cubic Ag7Mg(331) in Fm-3m, cubic
functional: r²SCAN
E_surf: 1.0 J/m^2

HgCdSnS4 in I-4
functional: r2SCAN+rVV10
calculated Eg: 1.4 eV

tetragonal In13Ca2Sb in P4/mmm, tetragonal
functional: r2SCAN+rVV10, for the best-conducting or the mean polarisation
lowest plasmon energy for the most conductive or the average polarisation: 11.73 eV

triclinic Al3AuFe3Cs4H18(130) in P-1, triclinic, NM calculation
functional: r2SCAN+rVV10
remark: may be polar
E_surf: 0.3 J/m^2

tetragonal W4CaC4 in I4/m, tetragonal, spin-orbit: if heavy
functional: the bands' velocities (r2SCAN, with PBEsol's spin-orbit correction)
Drude plasma frequency from r2SCAN, SOC-corrected where applicable: 3.15 eV

Lu2Mo4O15 in P21/c
functional: AMSET without the carriers' screening of phonons (r2SCAN's bands fitted to HSE06's, with spin-orbit coupling)
ratio of POP to total scattering rate for electrons in the pristine crystal at T = 900 K: 98 %
best-to-worst-axis S²σ ratio at 900 K from AMSET, at the electron concentration that maximizes the best-axis S²σ: 1.4
AMSET-calculated best-axis power factor (PF) at 900 K, maximized over electron concentration: 0.2 μW/(cm K²)
AMSET n-type conductivity at 900 K for n = 10¹⁹ cm⁻³: 0.00 S/cm
AMSET carrier mobility at an n-type doping level of 10¹⁹ cm⁻³ and T = 900 K: 0.0 cm2/V·s

trigonal SnGa5RbP6 in P3m1, trigonal, temperature: 300
functional: HSE
HSE06 lattice thermal conductivity κ_lat in the c direction at 300 K from the phonon Boltzmann equation: 2.31 W/(m·K)

orthorhombic Cu3K2Se3 in Cmcm, orthorhombic
functional: r2SCAN+rVV10
magnetic moment per atom: 0.0 μ_B/atom